Computed values

With LDA, we obtain for Hf₅N₆Zr (space group C2/m) (remark: doubtful: it includes the strain energy of another functional's geometry) an E_f of -2.41 eV per atom.

With MACE-MPA-0 (machine-learned potential), we obtain for Sr2NbAgO6 (space group Fm-3m) an E_f of -2.18 eV per atom.

Calculations on GeSn4C (space group Imm2) with r²SCAN (remark: doubtful: it includes the strain energy of another functional's geometry) yield an E_f of 0.63 eV per atom.

With MACE-MPA-0 (machine-learned potential), we obtain for HfN₂V (space group P4/mmm) an E_f of -1.40 eV per atom.

Calculations on Nb2S3Se (space group R3m) with PBE+D3(BJ) yield an E_f of -1.09 eV per atom.

With SevenNet-l3i5 (machine-learned potential), we obtain for Ca2ScNbO6 (space group I4/m) an E_f of -3.04 eV per atom.

With rSCAN, we obtain for Se₄Te₄VW₃ (space group P3m1) (remark: doubtful: it includes the strain energy of another functional's geometry) an E_f of -0.40 eV per atom.

With PBE, we obtain for ZrTiSiGe (space group Pm) (remark: doubtful: it includes the strain energy of another functional's geometry) an E_f of -0.72 eV per atom.